With EAM (force field), we obtain for a (100)-oriented tetragonal MgAg2Cu surface (space group I-4m2, #119) (thickness t = 9.8 Å) a γ_surf of 0.85 J m-2. With r²SCAN+SOC, we obtain for a (001)-oriented orthorhombic CuPSe surface (space group Pnma, #62) (thickness t = 8.0 Å) (remark: doubtful: it includes the strain energy of another functional's geometry) a γ_surf of 1.10 J m-2. Calculations on the (11-20) surface of SrCaZn2Si2 (space group P-3m1) (10.5 Å film) with BEEF-vdW (remark: doubtful: it includes the strain energy of another functional's geometry) yield a γ_surf of 1.05 J m-2. With HSE, we obtain for a (010)-oriented orthorhombic ordered Rb0.5K0.5C surface (space group Pnma, #62) (thickness t = 11.4 Å) a γ_surf of 0.25 J m-2. With HSE, we obtain for a (110)-oriented monoclinic Ca3Pd2As4 surface (space group C2/m, #12) (thickness t = 8.1 Å) (remark: doubtful: it includes the strain energy of another functional's geometry) a γ_surf of 0.74 J m-2. Calculations on the (100) surface of Co2AgCu (space group I4/mmm) (3.6 Å film) with EAM (force field) yield a γ_surf of 1.50 J m-2. Calculations on the (110) surface of CsVSe3 (space group C2221) (12.9 Å film) with HSE (remark: doubtful: it includes the strain energy of another functional's geometry) yield a γ_surf of 0.10 J m-2. With HSE, we obtain for the (110) surface of CuGaGe (space group F-43m) (4.1 Å film) (remark: doubtful: it includes the strain energy of another functional's geometry) a γ_surf of 0.77 J m-2.